With DFT (PBE), we obtain for V₂CrNbTa₂C₄ [Pm, no. 6] a mean distance d_avg of the 3 nearest atoms from the Cr site of 1.976 Å.